First-principles data

GGA-PBEsol gives MnIr3 (P-6m2) a density of states within about 0.2 eV of the Fermi energy of 0.862 states/eV per atom and a mean carrier speed at the Fermi energy of 4.788 10⁵ m/s. HSE12s predicts that the (001) surface of Pd6CuGa5 (P2/m) (12.3 Å film) has a density of states within about 0.2 eV of the Fermi energy of 0.350 states/eV per atom. r2SCAN+rVV10 gives Ti₄MoCo₃ (P4/mmm, #123) a density of states within about 0.2 eV of the Fermi energy of 0.900 states/eV per atom. GGA-PBEsol predicts that a (100)-oriented ZrTi₄Ir surface (C2/m, #12) (8.1 Å thick layer) has a density of states within about 0.2 eV of the Fermi energy of 1.534 states/eV per atom. optB88-vdW predicts that Ti₃Cu₂Al₄ (C2/m, #12) has a density of states within about 0.2 eV of the Fermi energy of 0.640 states/eV per atom. BEEF-vdW gives a (100)-oriented CaMg₂Zn₉ surface (C2/m, #12) (4.2 Å thick layer) (remark: doubtful) a density of states within about 0.2 eV of the Fermi energy of 0.512 states/eV per atom. r2SCAN+SOC predicts that the (101) surface of La5In3 (I4/mcm) (11.0 Å film) has a density of states within about 0.2 eV of the Fermi energy of 1.036 states/eV per atom. r2SCAN+rVV10 predicts that the (110) surface of Fe7Ga3 (C2/m) (10.5 Å film) has a density of states within about 0.2 eV of the Fermi energy of 0.477 states/eV per atom and a largest atomic spin magnetic moment of 3.003 μ_B. GGA-PBEsol predicts that Ti₃ZnAl₂ (P4/mmm, #123) has a density of states within about 0.2 eV of the Fermi energy of 0.915 states/eV per atom, an arithmetic mean of the Voigt and Reuss shear moduli of 61.90 GPa, a modulus of elasticity (Hill average) of 158.6 GPa, a c11 of 173.5 GPa, a c12 of 90.11 GPa and a c13 of 98.88 GPa. GGA-PBEsol gives a (112̄0)-oriented Hf₄AlC₂Te surface (P6̄m2, #187) (5.0 Å thick layer) a density of states within about 0.2 eV of the Fermi energy of 0.691 states/eV per atom. r²SCAN gives Hf₄CN₃ (P4/mmm, #123) a density of states within about 0.2 eV of the Fermi energy of 0.260 states/eV per atom. HSE gives a (100)-oriented TiTaW₄ surface (Cmmm, #65) (6.7 Å thick layer) a density of states within about 0.2 eV of the Fermi energy of 0.883 states/eV per atom. GGA-PBEsol gives a (010)-oriented AgCu₂AuSn₂ surface (Cmcm, #63) (18.9 Å thick layer) a density of states within about 0.2 eV of the Fermi energy of 0.357 states/eV per atom. HSE predicts that a (101)-oriented Sr₈Ag surface (I4/mmm, #139) (8.4 Å thick layer) (remark: doubtful) has a density of states within about 0.2 eV of the Fermi energy of 0.971 states/eV per atom. HSE predicts that Mg₂Ga (R32, #155) has a density of states within about 0.2 eV of the Fermi energy of 0.311 states/eV per atom. GGA-PBEsol gives a (110)-oriented Heusler TiPd₂Sn surface (Fm3̄m, #225) (9.0 Å thick layer) a density of states within about 0.2 eV of the Fermi energy of 0.902 states/eV per atom. GGA-PBEsol gives CaNi2In2 (C2/m) a density of states within about 0.2 eV of the Fermi energy of 0.632 states/eV per atom. HSE gives Pd₂Au₆Al (C2/m, #12) a density of states within about 0.2 eV of the Fermi energy of 0.245 states/eV per atom. HISS gives Pt₂Ag (P3̄m1, #164) a density of states within about 0.2 eV of the Fermi energy of 0.612 states/eV per atom and a mean carrier speed at the Fermi energy of 7.170 10⁵ m/s. r²SCAN predicts that a (001)-oriented BaPdSn surface (P2₁3, #198) (14.2 Å thick layer) has a density of states within about 0.2 eV of the Fermi energy of 0.487 states/eV per atom. GGA-PBEsol predicts that a (001)-oriented FeSb₂ surface (Pnnm, #58) (6.2 Å thick layer) (remark: doubtful: the average over energy may be far from the value at the Fermi level itself, and can even change the other way) has a density of states within about 0.2 eV of the Fermi energy of 0.939 states/eV per atom. r²SCAN gives a (110)-oriented Ti₈AlSb₂ surface (C2/m, #12) (11.8 Å thick layer) a density of states within about 0.2 eV of the Fermi energy of 1.115 states/eV per atom. rMS-RPBEl predicts that the (010) surface of VMo4 (C2/m) (6.6 Å film) has a density of states within about 0.2 eV of the Fermi energy of 1.080 states/eV per atom. optB88-vdW predicts that SrPd₂Ge₂ (I4/mmm, #139) has a density of states within about 0.2 eV of the Fermi energy of 0.554 states/eV per atom.